[GGA-PBEsol] Y3IrRhPtZn3 in P3, trigonal, Pd substitutional on Rh, substitution level 1/6: substitution energy = -0.3 eV
[r²SCAN] Au8MgIn15 in F-43m, cubic (remark: doubtful): DOS near EF (about ±0.4 eV) = 0.298 states/eV per atom
[WC] In4Ga3P3As4 in Cm, monoclinic, neutral P antisite on the Ga site (site 1 of 3), 42-site supercell: calculated E_gap (HOMO-LUMO) = 0.000 eV
[GGA-PBEsol] Ta2NbRu2Cu(110) surface in P4mm, tetragonal, 8.5-Å-thick slab: DOS near EF (about ±0.2 eV) = 0.671 states/eV per atom